First-principles data

## α-cristobalite SiO2(101) with 4.9 single silanols per nm², band of the bend of OH bonded to Si and Zn (one mode per cell) at the reacting site before the step Zn-O-H* + Hf(NMe2)4 → Zn-O-Hf(NMe2)3* + HNMe2 (earlier: ZnMe2 binds at O-H and loses Me as CH4, then H2O replaces the grafted group's Me with OH, releasing CH4), 1.6 nm² cell
r2SCAN+rVV10 results
remark: not checked against measurements
IIR per cell (E ⊥ surface): 34 km/mol